Crystal	Space group	System	Theory	Result
CsSnSbTe3	P21/m	gap: G0W0, wavelength: 589, thickness: 500	r²SCAN+rVV10 with independent particles and G0W0's gap	spread of the onset of absorption between polarisations 0.55 eV; absorption coefficient at 589 nm 23.61 per μm; limiting solar efficiency of a film 500 nm thick 30.9 %; electronic permittivity by independent particles 11.76
K2ZnTe2	Ibam	gap: G0W0, wavelength: 589, thickness: 500	r²SCAN+rVV10 with independent particles and G0W0's gap	spread of the onset of absorption between polarisations 0.22 eV; absorption coefficient at 589 nm 0.00 per μm; limiting solar efficiency of a film 500 nm thick 0.2 %; electronic permittivity by independent particles 4.44; Abbe number 15.9